Computed values

- amorphous SiO2 with 4.1 OH per 100 Å² of surface, reaction O-[C4H12NSi]* + HfCpCl3 → O-Hf(C5H5)Cl2* + [C4H12NSi]Cl (HfCpCl3 = trichloro(cyclopentadienyl)hafnium) at a full inhibitor layer of bis(dimethylamino)dimethylsilane (bound by SiMe2(NMe2)2 + H* → SiC4H12N* + C2H7N; 2.1 per nm²), surface cell area 1.45 nm², p = 10 Pa: transition-state theory on HSE06-D3(BJ)//r2SCAN+rVV10 (remark: not checked against measurements; one patch of a glass that a learned potential made; the slab has a lower form; with estimated vibrations) log10 of the first-order rate constant for reaction of the adsorbed species, in s⁻¹, at 250 °C -12.3
- amorphous Si3N4 with 4.3 NH2 and 4.3 NH per nm², reaction N-[C6H12BO2]* + MoO2Cl2 → N-MoOCl2(O[C6H12BO2])* at a full inhibitor layer of pinacolborane (bound by HBpin + H* → BC6H12O2* + H2; 1.7 per nm²), less one molecule per cell,, 1.16 nm² cell, gas at 10 Pa: transition-state theory on optB88-vdW//r2SCAN+rVV10 (remark: not checked against measurements; its edge-sharing tetrahedra may be unusually reactive; one patch of a glass that a learned potential made; the slab has a lower form; with estimated vibrations) log10 of the first-order rate constant for reaction of the adsorbed species, in s⁻¹, at 400 °C -3.6
- amorphous HfO2 with 6.7 OH per 100 Å² of surface, reaction HfCl4 → HfCl3* + Cl* at a full inhibitor layer of butanethiol (bound by BuSH + OH* → C4H9S* + H2O; 3.3 per nm²), less one molecule per cell,, surface cell area 1.19 nm², p = 10 Pa: transition-state theory on ωB97M-V//r2SCAN+rVV10 (remark: not checked against measurements; one patch of a glass that a learned potential made; with estimated vibrations) log10 of the first-order rate constant for reaction of the adsorbed species, in s⁻¹, at 250 °C 4.7